{"compound": "Ti2Cr2C3", "space_group": "R-3m", "method": "r2SCAN", "elastic shear modulus [GPa]": 85, "Young's modulus [GPa]": 217}
{"compound": "BaZn2Sb2", "space_group": "Pnma", "method": "r2SCAN", "elastic shear modulus [GPa]": 24, "Young's modulus [GPa]": 61}
{"compound": "WRu4Ga3", "space_group": "Im-3m", "method": "r2SCAN", "elastic shear modulus [GPa]": 100, "Young's modulus [GPa]": 266}
{"compound": "LiGaCl4", "space_group": "P2_1/c", "method": "r2SCAN", "elastic shear modulus [GPa]": 7, "Young's modulus [GPa]": 16}
{"compound": "Mn2Pt5Zn", "space_group": "Pbam", "method": "r2SCAN", "elastic shear modulus [GPa]": 82, "Young's modulus [GPa]": 216}
{"compound": "Tb3Ni6Ga2", "space_group": "Im-3m", "method": "r2SCAN", "elastic shear modulus [GPa]": 55, "Young's modulus [GPa]": 142}
{"compound": "Ca5Al2Bi6", "space_group": "Pbam", "method": "r2SCAN", "elastic shear modulus [GPa]": 22, "Young's modulus [GPa]": 55}
{"compound": "Cu8Fe2O5(PO4)4", "space_group": "C2/m", "method": "r²SCAN+U", "elastic shear modulus [GPa]": 54, "Young's modulus [GPa]": 140}
{"compound": "Ce5Zr3O16", "space_group": "C222", "method": "r2SCAN", "elastic shear modulus [GPa]": 52, "Young's modulus [GPa]": 140}
{"compound": "wolframite-type GaTaO4", "space_group": "P2/c", "method": "r2SCAN", "elastic shear modulus [GPa]": 95, "Young's modulus [GPa]": 250}
{"compound": "RbAgZrS3", "space_group": "P2_1/m", "method": "r²SCAN+rVV10", "elastic shear modulus [GPa]": 20, "Young's modulus [GPa]": 51}
{"compound": "Sr2SnSe4", "space_group": "Ama2", "method": "r²SCAN+rVV10", "elastic shear modulus [GPa]": 17, "Young's modulus [GPa]": 43}
{"compound": "SrIr4Ge2", "space_group": "P4_2/mnm", "method": "r2SCAN", "elastic shear modulus [GPa]": 83, "Young's modulus [GPa]": 216}
{"compound": "SrBiO3", "space_group": "R3", "method": "r2SCAN", "elastic shear modulus [GPa]": 36, "Young's modulus [GPa]": 97}
{"compound": "Y6Al2O", "space_group": "Fm-3m", "method": "r2SCAN", "elastic shear modulus [GPa]": 37, "Young's modulus [GPa]": 93}
{"compound": "Ba2HfSnO6", "space_group": "Fm-3m", "method": "r2SCAN", "elastic shear modulus [GPa]": 103, "Young's modulus [GPa]": 257}
{"compound": "AsSe2", "space_group": "C2", "method": "r2SCAN", "elastic shear modulus [GPa]": 6, "Young's modulus [GPa]": 16}
{"compound": "YPd3S4", "space_group": "Pm-3n", "method": "r2SCAN", "elastic shear modulus [GPa]": 29, "Young's modulus [GPa]": 80}
{"compound": "EuVO4", "space_group": "I4_1/amd", "method": "r2SCAN", "elastic shear modulus [GPa]": 46, "Young's modulus [GPa]": 123}
{"compound": "Li2SrGeO4", "space_group": "I-42m", "method": "r2SCAN", "elastic shear modulus [GPa]": 51, "Young's modulus [GPa]": 129}
{"compound": "ScHfSn", "space_group": "P6_3/mmc", "method": "PBEsol", "elastic shear modulus [GPa]": 48, "Young's modulus [GPa]": 125}
{"compound": "Mg2ZnBN3", "space_group": "P6_3/mmc", "method": "r2SCAN", "elastic shear modulus [GPa]": 45, "Young's modulus [GPa]": 119}
{"compound": "V2InC", "space_group": "P6_3/mmc", "method": "r2SCAN", "elastic shear modulus [GPa]": 112, "Young's modulus [GPa]": 274}
{"compound": "Cu2SiSe3", "space_group": "P31", "method": "r²SCAN+D4", "elastic shear modulus [GPa]": 31, "Young's modulus [GPa]": 82}
{"compound": "Au2Sb3", "space_group": "R-3m", "method": "r²SCAN+D4", "elastic shear modulus [GPa]": 26, "Young's modulus [GPa]": 71}
{"compound": "kesterite Cu2MgSnSe4", "method": "r²SCAN+rVV10", "elastic shear modulus [GPa]": 22, "Young's modulus [GPa]": 59}
{"compound": "TaCo2Al5", "space_group": "I4/mmm", "method": "r2SCAN", "elastic shear modulus [GPa]": 117, "Young's modulus [GPa]": 283}
{"compound": "BiInTe", "space_group": "P3m1", "method": "r²SCAN+rVV10", "elastic shear modulus [GPa]": 12, "Young's modulus [GPa]": 32}
{"compound": "HfVCl6", "space_group": "P-31c", "method": "r²SCAN+U+rVV10", "elastic shear modulus [GPa]": 11, "Young's modulus [GPa]": 28}
{"compound": "Na2Sn3", "space_group": "Fdd2", "method": "r2SCAN", "elastic shear modulus [GPa]": 9, "Young's modulus [GPa]": 23}
{"compound": "Sc2BiSe", "space_group": "R-3m", "method": "r2SCAN", "elastic shear modulus [GPa]": 45, "Young's modulus [GPa]": 111}
{"compound": "SrCa3O4", "space_group": "C2/m", "method": "r²SCAN+U", "elastic shear modulus [GPa]": 74, "Young's modulus [GPa]": 180}